DFT results

| compound | symmetry | system | theory | lowest q = 0 optical phonon frequency ν<sub>opt</sub> (minus sign if imaginary) [1/cm] |
|---|---|---|---|---|
| BaCaTi<sub>2</sub>O<sub>6</sub> | #187 | - | MACE-MPA-0 (machine-learned potential) | -197.5 |
| nickel dichloride (NiCl<sub>2</sub>) | - | nanosheet, -1.2% biaxial strain in its plane | PET-OMat-S (machine-learned potential) | 160.7 |
| zirconium orthogermanate (ZrGeO<sub>4</sub>) | #119 | - | DFT (LDA) | 159.2 |
| KBa<sub>3</sub>Ru<sub>2</sub>O<sub>9</sub> | #194 | - | MACE-MPA-0 (machine-learned potential) | -40.13 |
| Ti<sub>2</sub>SeS | #187 | - | PET-OMat-S (machine-learned potential) | 201.1 |
| Zr<sub>3</sub>Hf<sub>2</sub>O<sub>10</sub> | #12 | - | MACE-MPA-0 (machine-learned potential) | 81.49 |
| In<sub>2</sub>Al<sub>3</sub>Sb<sub>2</sub>As<sub>3</sub> | #160 | - | MACE-MPA-0 (machine-learned potential) | 29.98 |
| Ga<sub>2</sub>NSb | #115 | - | PET-OMAD-S (machine-learned potential) | 93.80 |